Experiment gives bulk GaP (F-43m) a smallest direct gap of 2.78 eV (298 K, at zone centre). According to r²SCAN, the (110) facet of zinc-blende gallium monophosphide (15.4 Å thin film) has a theoretical Eg (direct) of 2.027 eV.
According to GGA-PBE, the (0001) surface of SnGe [R-3m] (7.1 Å film, hydrogen-capped) has an ionization potential of 4.51 eV.
At the GGA-PBEsol level, gallium replacing silicon in ordered ZrSi0.5Ge0.5 [Pmn2_1, No. 31] (25% Ga doping) shows a lattice constant a of 3.818 Å, a b-axis lattice constant of 7.037 Å, a c lattice constant of 5.346 Å, an average bond length at the dopant site (9 nearest neighbors) of 2.764 Å and an atomic volume change ΔΩ/Ω0 of 0.891 %.
At the PBE+D3(BJ) level, a free-standing 2D crystal of hafnium(IV) telluride [P-3m1, No. 164] (layer count 3) shows an E_vac − EF of 4.75 eV.